Simulation summary

formula, space group, case, method, QS(Ir) [mm/s], main component Vzz of the EFG tensor at Ir [×10²¹ V/m²], η of the EFG at Ir
IrMgP, Pnma, 193Ir Mössbauer parameters, r²SCAN, 2.53, 14.3, 0.98